Calculated properties

Compound  Symmetry  Case  Method  Remark  Result
monoclinic ZrO2  P21/c  Nb on Zr's site next to Sr on Zr's site, charge -2, spin 1/2, about C1 symmetry, nucleus: Zr with 7 O at 2.06 to 2.27 Å, 3.41 Å from the atom with the most spin  PBEsol on HSE06 geometries  not checked against measurements  quadrupole interaction constant eQV_zz/h for zirconium-91 -22.4 MHz
ordered Hf₀.₅Zr₀.₅O₂  Pc  tantalum substituting for hafnium neighboring strontium substituting for hafnium, polar orthorhombic phase, Hf and Zr in alternate (001) planes, charge 0, spin 1/2, about C1 symmetry, nucleus: Zr with 7 O at 2.01 to 2.33 Å, 2.1 Å from the atom with the most spin  DD-PBE0 on HSE06 geometries  this charge is never the stable one  quadrupole interaction constant eQV_zz/h for zirconium-91 -16.4 MHz; spin density integrated over the atom's Voronoi cell -0.012 electrons
zircon (ZrSiO₄)  -  nitrogen substituting for oxygen neighboring aluminum substituting for silicon, charge +3, spin 1/2, about C1 symmetry, nucleus: Zr with 8 O at 2.02 to 2.44 Å, 3.31 Å from the atom with the most spin  r2SCAN on HSE06 geometries  -  quadrupole interaction constant eQV_zz/h for zirconium-91 -36.2 MHz; spin density integrated over the atom's Voronoi cell 0.018 electrons
HfO2  Pca21  N on O's site next to Zr on Hf's site, charge 0, spin 1/2, on the O site with 3 Hf at a mean 2.10 Å, about C1 symmetry, nucleus: Zr with 6 O at 2.04 to 2.24 Å and 1 N at 2.19 Å, part of the defect, 2.19 Å from the atom with the most spin  r2SCAN on HSE06 geometries  the electron may be partly the host's own; the sign means little, as η is near 1  quadrupole interaction constant eQV_zz/h for zirconium-91 -27.9 MHz
low quartz (silica)  -  zirconium substituting for silicon neighboring nitrogen substituting for oxygen, charge +2, spin 1/2, about C1 symmetry, nucleus: Zr with 6 O at 1.87 to 2.89 Å and 1 N at 2.17 Å, part of the defect, 2.17 Å from the atom with the most spin  PBEsol on HSE06 geometries  -  quadrupole interaction constant eQV_zz/h for zirconium-91 23.6 MHz; spin density integrated over the atom's Voronoi cell 0.011 electrons
corundum (aluminum oxide)  -  zirconium substituting for aluminum neighboring silicon substituting for aluminum, charge +1, spin 1/2, about C1 symmetry, nucleus: Zr with 6 O at 1.99 to 2.19 Å, part of the defect and with the most spin  PBEsol on HSE06 geometries  not checked against measurements; this charge is never the stable one  quadrupole interaction constant eQV_zz/h for zirconium-91 -47.0 MHz